Q: What does r²SCAN give for EuB4O7 in Pmn21?
A: The elastic constant (C44) is 118 GPa, the elastic constant (C55) is 135 GPa and the elastic constant (C66) is 131 GPa.

Q: What does r²SCAN give for L21 ErAu2In?
A: The elastic constant (C11) is 123 GPa, the elastic constant (C12) is 98.9 GPa and the elastic constant (C44) is 39.0 GPa.

Task: estimate the r²SCAN result for Zr4AsSe5 in C2/m, No. 12.
Answer: elastic constant (C44) 50.7 GPa, elastic constant (C55) 28.4 GPa, elastic constant (C66) 37.5 GPa, elastic constant (C15) 3.6 GPa, elastic constant (C25) -10.6 GPa and elastic constant (C35) -10.3 GPa

Task: estimate the r²SCAN+rVV10 result for InBr2Cl in C2.
Answer: elastic constant (C11) 41.9 GPa, elastic constant (C12) 16.2 GPa, elastic constant (C13) 5.0 GPa, elastic constant (C22) 39.8 GPa, elastic constant (C23) 6.1 GPa and elastic constant (C33) 22.6 GPa